Computed values

With PBEsol, we obtain for the (010) facet of Ni₂GaAs [Pmc2₁] (5.7 Å thick) a work function of 4.73 eV.